Simulation summary

Formula, System, Functional, Wiberg bond index (WBI) for the Ga-N bond to the departing group, IAO charge on the central Ga atom [e], Intrinsic atomic orbital (IAO) charge of the departing nitrogen [e], Orbital energy of the HOMO [eV], LUMO level (possibly a diffuse orbital) [eV]
aqueous species Ga(OH)2(H2O)–NHGa(OH)2(H2O), "pre-attack state, target bond denoted by the dash", ωB97M-V/SMD//B3LYP-D4, 0.54, 1.39, -0.96, -10.765, 0.337